{"compound": "Tl4CuAg3S4", "space_group": "I-42m", "method": "r2SCAN+rVV10", "remark": "doubtful: the cell and its end members may not have kept one structure", "energy of mixing from TlCuS and TlAgS in the P4/nmm structure [meV/atom]": 17.64}
{"compound": "Tl2CuAgS2", "space_group": "P-4m2", "method": "r2SCAN+SOC", "remark": "doubtful: it includes the strain energy of another functional's geometry", "energy of mixing from TlCuS and TlAgS in the P4/nmm structure [meV/atom]": 50.27}